Q: What does DFT (r2SCAN) give for a Zn atom (neighbours O at 1.89 and 1.97 Å; H at 1.58 Å; nearest metal Zn at 3.16 Å; 1.58 Å from the defect) at an O vacancy with one H 2.4 Å away (charge 0; as H on metal; the missing O was bonded to 1 Ga and 3 Zn; the metals nearest to the vacant site are Ga at 1.7 Å, Zn at 2.1 Å, Zn at 2.1 Å, Zn at 2.5 Å and Ga at 3.2 Å) in a-Ga-Zn-O (cation ratio Ga:Zn = 1:5) (remark: a learned potential made the glass; this form is never the stable one in HSE06)?
A: The l = 0 component of the spin population in the atom's PAW augmentation sphere is -0.002 electrons, the atomic p spin population (PAW sphere) is 0.011 electrons and the net spin of d character in the atom's projector augmented-wave sphere is 0.010 electrons.

Q: What does DFT (r2SCAN) give for an O atom (neighbours Ga at 1.94 Å (which has 5 O), Ga at 1.96 Å (4 O), In at 2.20 Å (4 O), In at 2.54 Å (6 O); 2.74 Å from the defect) at an O vacancy with one H 2.8 Å away (charge 0; as H on metal; the missing O was bonded to 1 In, 1 Ga and 2 Zn; the metals nearest to the vacant site are Ga at 2.0 Å, In at 2.0 Å, Zn at 2.2 Å, Zn at 2.5 Å and In at 3.6 Å) in a-InGaZnO (In:Ga:Zn = 3:2:1) (remark: a learned potential made the glass; it may ionize in a larger cell; this form is never the stable one in HSE06)?
A: The l = 0 component of the spin population in the atom's PAW augmentation sphere is 0.013 electrons and the atomic p spin population (PAW sphere) is 0.081 electrons.